formula & space group & case & theory & scalar surface stress ½ Tr f (positive if tensile) [N/m] \\
\hline
B1 lanthanum monoselenide & - & (110)-oriented surface, outermost layer half a plane of LaSe, subsurface LaSe & r2SCAN+rVV10 & 0.8 \\
Ti2MnFe & No. 225 & (110)-oriented surface, outermost layer Ti2MnFe, subsurface Ti2MnFe & DFT (r2SCAN) & 1.0 \\